With DFT (PBEsol), we obtain for AuCuSn₂ (Imm2) an a of 4.269 Å, a b-axis lattice constant of 10.49 Å, a c lattice constant of 7.298 Å, a mass density of 10.12 g cm⁻³, a mean nearest-neighbor separation of 2.640 Å and a shortest nearest-neighbor distance of 2.472 Å.